We ran DFT (PBEsol) on SrCu₂Ga in No. 12 and found that its E_form is -0.25 eV per atom. When CsNa₂BiBr₆ in No. 146 (+2.4% (0001) biaxial strain) is calculated with WC, the V/N is 36.2 Å3/atom.